Calculated properties

Formula  System  Theory  Remark  Result
amorphous In-Ga-Zn oxide (In:Ga:Zn = 5:1:6)  O atom (neighbours Zn at 1.90 Å (which has 3 O), Zn at 1.97 Å (4 O), Zn at 2.04 Å (5 O), In at 2.48 Å (5 O); 2.96 Å from the defect) at interstitial H (charge -1; as H on metal; nearest metals Zn at 1.7 Å, In at 1.9 Å, Zn at 2.2 Å, Zn at 3.3 Å and Zn at 3.3 Å)  r2SCAN meta-GGA  such values missed their lab check; a learned potential made the glass; usually not the lowest form at this charge  quadrupole coupling C_Q of ¹⁷O -1.81 MHz; field-gradient asymmetry η 0.66
OH adsorbed on CH$_{2}$CHCH$_{2}$-precovered Ir(111) with 2.9 CH$_{2}$CHCH$_{2}$ per nm²  surface cell area 1.03 nm²  r2SCAN+rVV10//rev-vdW-DF2  the same calculation in rev-vdW-DF2 missed its lab check on clean surfaces  formation energy (against H2O(g) and H2(g)) -0.03 eV; change in adsorption energy from the clean surface (positive if weaker) -0.12 eV
initially pristine α-quartz SiO$_{2}$(0001) siloxane surface in which 4.9 oxygen atoms per nm² have each been exchanged for 2 Cl  1.44 nm² surface cell  r2SCAN+rVV10  a rebuilt layer, which a real surface needn't reach; from a provisional projection  mean ICOHP of the intact back bonds to O before the modification (lifted surface Si bonded to 2 Cl of the added atoms) -9.17 eV; mean ICOHP of the intact back bonds to O after the modification (lifted surface Si bonded to 2 Cl of the added atoms) -8.58 eV
CH$_{3}$CHCH$_{2}$N(CH$_{3}$)CH$_{3}$ adsorbed on Al/Cu-terminated θ-CuAl$_{2}$ (101) slab  -  RPBE//rev-vdW-DF2  the same calculation in rev-vdW-DF2 missed its lab check  formation energy (against CH4(g), NH3(g) and H2(g)) 5.48 eV
Si(100)-(2×1), with one H on each dimer atom  etch step F2(g) → 2 F (together on a further Si), with the surface's Si-Si and Si-H parted, and Si-H formed (the first reaction of F2 near the Si-Si dimer bond of (*Si)2(*SiH)SiF), 1.18 nm² cell  r2SCAN+rVV10  not checked against measurements  adsorption energy before reaction (negative if bound) -0.14 eV
amorphous indium-gallium oxide (3:1 In:Ga)  Ga atom (bonded to 4 O; 3.87 Å from the defect) at an O vacancy (charge 0; the missing O was bonded to 3 In; nearest metals In at 1.6 Å, In at 1.8 Å, In at 2.3 Å, Ga at 3.6 Å and In at 3.8 Å)  HSE06 on r2SCAN geometries  such values missed their lab check; a learned potential made the glass; the sign means little, as η is near 1  quadrupole coupling C_Q of ⁷¹Ga 19.2 MHz
crystalline InGaZnO$_{4}$ (R3m) at a substitutional Sb doping level of 3.1×10²¹/cm³ (Zn-site fraction 25%)  crystal with Ga and Zn on separate layers, periodic array of neutral dopants, at the pristine r2SCAN lattice, dopant site point group 1, spin-orbit coupling not included  TASK on r2SCAN geometries  not checked against measurements; the host is distorted throughout the cell; another form is close in energy, and other methods may prefer it; its carriers are neither clearly free nor bound; the conduction band edge is ill-defined  shift on doping of the lowest level into which the conduction band edge splits -2.226 eV; spectral weight of the lowest level into which the conduction band edge splits 25 %; shift on doping of the second-lowest level into which the conduction band edge splits 0.542 eV; spectral weight of the second-lowest level into which the conduction band edge splits 66 %
substitutional H on an O site in amorphous indium silicon oxide (In/Si = 5/1)  mean over 3 sites with 3 In around the site, Fermi level at the conduction band minimum, against ½O2 and ½H2  HSE06 hybrid DFT  a learned potential made the glass; not checked against measurements  formation energy (charge +1) 2.49 eV
S-doped BAs (F-43m, 3.12% of As sites substituted, 1.1×10²¹ cm⁻³)  periodic charge-neutral doping, pristine r2SCAN lattice constants, SOC not included  LAK on r2SCAN geometries  not checked against measurements  Fermi level above the conduction band edge (undoped host with as many electrons in rigid bands) 0.292 eV; density of states at the Fermi level (undoped host with as many electrons in rigid bands) 6.6e+21 per eV per cm³
S-substituted 2H-MoTe$_{2}$ (P63/mmc, 1% of Te replaced, N_S = 2.6×10²⁰ cm⁻³)  non-SOC calculation, bulk layered phase, ordered array of charge-neutral dopants, undoped lattice constants from r2SCAN+rVV10  LAK on r2SCAN+rVV10 geometries  not checked against measurements  energy of the conduction valley at K relative to the band edge (undoped host) 0.171 eV; change on doping in the energy of the conduction valley at K relative to the band edge -0.018 eV; depth of the valence valley at K below the valence band edge (undoped host) 0.025 eV; change on doping in the depth of the valence valley at K below the valence band edge 0.015 eV
rock salt MgO  Li at the Mg position neighboring N at the O position (Li$_\text{Mg}$–N$_\text{O}$), charge -1, spin 1/2, about C4v symmetry, nucleus: Mg with 5 O at 2.08 to 2.15 Å and 1 N at 2.10 Å, 2.1 Å from the atom with the most spin, mean of 4 alike  DD-PBE0 on HSE06 geometries  the isotropic part lacks core polarization  isotropic ²⁵Mg hyperfine coupling a 3.78 MHz; axial ²⁵Mg hyperfine coupling b (A∥ = a + 2b) -0.19 MHz
amorphous indium-zinc oxide (2:1 In:Zn)  Zn atom (bonded to 4 O at 1.89 to 2.02 Å), quenched structure 4, no defects  r2SCAN with semicore states  such values missed their lab check; a learned potential made the glass  quadrupole coupling C_Q of ⁶⁷Zn 21.6 MHz
H$_{2}$(ads) → 2 H(ads) on Ru(0001) with 6.9 preadsorbed Cl atoms per nm²  surface cell area 1.02 nm²  r2SCAN+rVV10//rev-vdW-DF2  not checked against measurements  reaction energy (each species adsorbed separately) -0.74 eV
m-HfO$_{2}$  Sr at the Hf position neighboring a Li interstitial defect (Sr$_\text{Hf}$–Li$_\text{i}$), total spin moment of 1 μB in the 0 charge state and 0 μB in the -1 charge state, with a metastable structure in the -1 charge state  HSE06 hybrid DFT  one charge is never the lowest (negative U); such values missed their lab check  effective phonon energy (charge 0, along the 0/-1 configuration coordinate) 23 meV; relaxation energy (charge -1, from the geometry of charge 0) 1.66 eV; Huang Rhys factor (charge -1, from the geometry of charge 0) 60; effective phonon energy (charge -1, along the 0/-1 configuration coordinate) 24 meV; emission width at 0 K (electron capture at charge 0) 0.57 eV
gaseous P(NEt2)2(OH)  name: bis(diethylamino)(hydroxy)phosphine  G0W0@ωB97X-D3(BJ)//ωB97X-D3(BJ)  not checked against measurements  binding energy of occupied level 27 (counted from the highest, with levels of like energy grouped) 28.2 eV; binding energy of occupied level 28 (counted from the highest, with levels of like energy grouped) 31.2 eV
AlN with dual cation substitution by Zn (16.7%) and Ti (16.7%) in the layered-hexagonal (h-BN-type) phase, layers held planar  on a wurtzite-phase (0001) template at -1% epitaxial strain, single quasirandom Al$_{32}$Zn$_{8}$Ti$_{8}$N$_{48}$ supercell  r2SCAN+rVV10  -  mean Bader charge of Al 2.52 e; mean Bader charge of Zn 1.13 e; mean Bader charge of Ti 2.03 e; mean Bader charge of N -2.21 e